Simulation summary

Sc9Te2 (Cmc21, #36), neutral V_Te, site 8b at 0.25 0.37 0.99, Te-rich
functional: DFT-r2SCAN
E_f: 4.09 eV

Ti3Al (Pmmn), neutral Al vacancy, Al-rich
functional: DFT-r2SCAN
E_f: 3.85 eV

Mg4P6N12S (I-43m), neutral N vacancy, N-rich
functional: DFT-r2SCAN
E_f: 4.15 eV

SrPdIn4 (Cmcm, #63), neutral V_Sr, Sr-rich
functional: DFT-r2SCAN
E_f: 2.69 eV

Cu2InAlTe4 (I-42m, #121), neutral V_Cu, Cu-rich
functional: r2SCAN+rVV10
E_f: 0.17 eV

CdZnSe2 (I-42d), neutral Zn vacancy, Zn-rich
functional: r2SCAN+rVV10
E_f: 3.76 eV

In2AsP (P-4m2, #115), neutral V_P, P-rich
functional: r2SCAN+rVV10
E_f: 2.95 eV

SrMgSn (Pnma, #62), neutral V_Mg, Mg-rich
functional: DFT-r2SCAN
E_f: 1.23 eV

GaNbO4 (C2/m, #12), neutral V_Nb, Nb-rich
functional: DFT-r2SCAN
E_f: 14.20 eV

Fe3Ga4 (C2/m, #12), neutral V_Ga, site 4i at 0.27 0 0.08, Ga-rich
functional: DFT-r2SCAN
remark: ends as Fe on Ga's site beside a vacancy of Fe
E_f: 1.28 eV

MnPS3 (C2/m, #12), neutral V_Mn, Mn-rich
functional: r2SCAN+rVV10
E_f: 3.41 eV

CrB-type MnB, neutral V_B, B-rich
functional: DFT-r2SCAN
E_f: 2.19 eV

B-type Sc2O3 (C2/m), neutral O vacancy, site 4i at 0.29 0 0.38, O-rich
functional: DFT-r2SCAN
E_f: 6.58 eV

InSiTe3 (P-31m, #162), neutral V_Te, Te-rich
functional: r2SCAN+rVV10
E_f: 1.77 eV

ScPdGe (P-62m, #189), neutral V_Sc, Sc-rich
functional: DFT-r2SCAN
E_f: 3.44 eV

CuSi2P3 (Imm2, #44), neutral V_P, site 2b at 0 0.5 0.25, P-rich
functional: DFT-r2SCAN
E_f: 2.16 eV